Simulation summary

Compound, Case, Method, Remark, Electronic energy of the S = 1/2 state relative to the S = 3/2 state [eV]
gaseous MoCpMe⁺, "quartet, cation of: (cyclopentadienyl)(methyl)molybdenum", PBE0-D3(BJ)//ωB97X-D3(BJ), -, 0.40
gaseous MnO2, name: manganese dioxide, PBE0-D3(BJ)//ωB97X-D3(BJ), "the doublet is spin-contaminated, so the true gap may differ much", 0.77
gaseous MoCl3(NH2)⁻, "quartet, anion of: amidotrichloromolybdenum", r2SCAN-D4//ωB97X-D3(BJ), "the doublet is spin-contaminated, so the true gap may differ much", 0.61
gaseous Mo(NtBu)Br2⁻, "quartet, anion of: dibromo(tert-butylimido)molybdenum", ωB97M-V//ωB97X-D3(BJ), a ground state's spin is unsure, 0.01